Calculated properties

VScNaO$_4$ (Pmc2$_1$) by PBE+U → magnetization M 0.14 Bohr magnetons per atom
VTiO$_4$ (Pc), under biaxial strain of +1.5% in the (010) plane by PW91 → magnetization M 0.17 Bohr magnetons per atom
Hf3CrN4 (Pm-3m) by r²SCAN → magnetization M 0.45 Bohr magnetons per atom
VLu (R$\bar{3}$m) by LDA (remark: not the ground state) → magnetization M 0.00 Bohr magnetons per atom
Nd$_4$PbSrO$_8$ (Amm2), under biaxial strain of +3% in the (010) plane by r²SCAN+rVV10 → magnetization M 0.86 Bohr magnetons per atom
ZrVP2Cl2, sheet, on the lattice of ZrVAs2Cl2 by AM05 → magnetization M 0.16 Bohr magnetons per atom
NiPtCo$_6$Fe$_6$ (P4mm), +1% biaxial strain in (100), no Poisson relaxation by PBE → magnetization M 2.02 Bohr magnetons per atom
Mn$_2$Rb$_2$Cs$_4$O$_7$ (P2$_1$/c) by r²SCAN → magnetization M 0.40 Bohr magnetons per atom
FeRb$_3$F$_6$ (Fm$\bar{3}$m) by r²SCAN → magnetization M 0.50 Bohr magnetons per atom
NbVO$_4$ (P$\bar{4}$2$_1$m), under biaxial strain of -0.8% in the (110) plane by PBEsol → magnetization M 0.33 Bohr magnetons per atom
Bi$_4$MnHfCa$_2$ (P$\bar{4}$m2) by PBE → magnetization M 0.36 Bohr magnetons per atom
NbCrF$_6$ (I4/mmm), under biaxial strain of +3% in the (001) plane by r²SCAN → magnetization M 0.38 Bohr magnetons per atom
SrFePbBi (I4/mmm) by PBE → magnetization M 0.00 Bohr magnetons per atom
WMn$_3$O$_6$ (R3) by LAK → magnetization M 0.50 Bohr magnetons per atom
Ta2CrC3 (P-3m1) by LDA (VWN) → magnetization M 0.24 Bohr magnetons per atom
Gd2GaAl5 (Cmcm) by PBE+U → magnetization M 1.81 Bohr magnetons per atom